DFT results

Calculations on CdCr2SeS3 in Imm2 with r2SCAN+rVV10 yield a shear modulus of 32 GPa and a Young's modulus of 85 GPa. Calculations on hafnium dodecaboride (HfB12) in #225 with r2SCAN yield a shear modulus of 213 GPa and a Young's modulus of 495 GPa. Calculations on Ir4Ge in #65 with r2SCAN yield a shear modulus of 75 GPa and a Young's modulus of 204 GPa. Calculations on Sm8Pd7TlSb16 in #119 with r2SCAN yield a shear modulus of 30 GPa and a Young's modulus of 80 GPa. Calculations on chromium selenide bromide (CrSeBr) in #59 with r2SCAN+rVV10 yield a shear modulus of 24 GPa and a Young's modulus of 58 GPa. Calculations on NaFeSnO4 in #62 with r2SCAN+U yield a shear modulus of 74 GPa and a Young's modulus of 187 GPa. With r2SCAN, we obtain for HgNi2Se3 in P-3m1 a shear modulus of 23 GPa and a Young's modulus of 61 GPa. With r2SCAN, we obtain for Ca2Pt2Sb in #71 a shear modulus of 38 GPa and a Young's modulus of 100 GPa. Calculations on Ta3Ge in P42/n with PBEsol yield a shear modulus of 82 GPa and a Young's modulus of 219 GPa. With r2SCAN, we obtain for A15 V3Pt in Pm-3n a shear modulus of 113 GPa and a Young's modulus of 288 GPa. Calculations on Nb7SbSi8O32 in #121 with r2SCAN yield a shear modulus of 86 GPa and a Young's modulus of 226 GPa. With r2SCAN, we obtain for Ti3ZnO in #221 a shear modulus of 55 GPa and a Young's modulus of 147 GPa. Calculations on PbCu3Ni4V16O48 in #5 with r2SCAN yield a shear modulus of 31 GPa and a Young's modulus of 80 GPa. With r2SCAN+rVV10, we obtain for Cd2ZnSe3 in #9 a shear modulus of 18 GPa and a Young's modulus of 50 GPa. Calculations on BaCu4Al8 in #139 with r2SCAN+rVV10 yield a shear modulus of 67 GPa and a Young's modulus of 163 GPa. Calculations on BaZn(CO3)F2 in #176 with r2SCAN yield a shear modulus of 35 GPa and a Young's modulus of 90 GPa.